Simulation summary

1. proton dissociation step [Pb(C3H4N2)(H2O)3]^2+ <=> [Pb(C3H4N2)(OH)(H2O)2]^+ + H^+ in water, ligand, in any protonation state: imidazole: DLPNO-CCSD(T)/CBS//B3LYP-D4 plus ωB97M-V/SMD solvation with no outer waters and a literature proton hydration energy (remark: the same calculation in ωB97M-V/SMD missed its lab check; the method's mean absolute error on like measurements is 4.4 log units) pKa (25 °C) 7.2
2. proton dissociation step [InCl(H2O)5]^2+ <=> [InCl(OH)(H2O)4]^+ + H^+ in water: ωB97M-V/SMD//B3LYP-D4 with 12 explicit outer waters plus a DLPNO-CCSD(T) correction found without them (remark: the same calculation in ωB97M-V/SMD missed its lab check; the method's mean absolute error on like measurements is 1.9 log units) pKa (25 °C) 3.7
3. the aqueous equilibrium [Cu(NH3)2(H2O)4]²⁺ ⇌ [Cu(NH3)2(OH)(H2O)2]⁺ + H2O + H⁺: LC-ωPBE-D3(BJ)/SMD//B3LYP-D4 with no outer waters and a literature proton hydration energy (remark: the same calculation in ωB97M-V/SMD missed its lab check; the method's mean absolute error on like measurements is 4.1 log units) pKa (25 °C) 7.6
4. solution-phase equilibrium [Ga(C2O4)(H2O)4]⁺ ⇄ [Ga(C2O4)(OH)(H2O)3] + H⁺ (solvent: water), ligand, in any protonation state: oxalate: ωB97M-V/C-PCM//B3LYP-D4 with no outer waters and a literature proton hydration energy (remark: the same calculation in ωB97M-V/SMD missed its lab check) pKa (25 °C) -6.2
5. the aqueous equilibrium [Fe(C2H3O2)(H2O)5]²⁺ ⇌ [Fe(C2H3O2)(OH)(H2O)4]⁺ + H⁺, ligand, in any protonation state: acetate: r2SCAN-D4/SMD//B3LYP-D4 with no outer waters and a literature proton hydration energy (remark: the same calculation in ωB97M-V/SMD missed its lab check; the method's mean absolute error on like measurements is 4.0 log units) pKa (25 °C) -1.9
6. solution-phase equilibrium [Sn(OH)(H2O)3]⁺ ⇄ [Sn(OH)2(H2O)] + H⁺ + H2O (solvent: water): PBE0-D3(BJ)/SMD//B3LYP-D4 with 12 explicit outer waters (remark: the same calculation in ωB97M-V/SMD missed its lab check; the method's mean absolute error on like measurements is 2.2 log units) pKa (25 °C) 4.1
7. H2O uptake by the [MoOF5]⁻ anion in aqueous solution yielding the [MoOF5(OH)]²⁻ dianion and H⁺: ωB97M-V/C-PCM//B3LYP-D4 with no outer waters and a literature proton hydration energy (remark: the same calculation in ωB97M-V/SMD missed its lab check) pKa (25 °C) 13.1
8. the aqueous equilibrium [Bi(OH)(H2O)5]²⁺ ⇌ [Bi(OH)2(H2O)4]⁺ + H⁺: ωB97M-V/SMD//B3LYP-D4 with 12 explicit outer waters (remark: this method missed its lab check; the method's mean absolute error on like measurements is 1.6 log units) pKa (25 °C) 2.8, standard reaction Gibbs energy at 25 °C 16.0 kJ mol⁻¹